First-principles data

- rutile SnO2, (001) facet, d_slab = 8.0 Å: revPBE (remark: doubtful: it includes the strain energy of another functional's geometry) surface energy 1.60 J/m²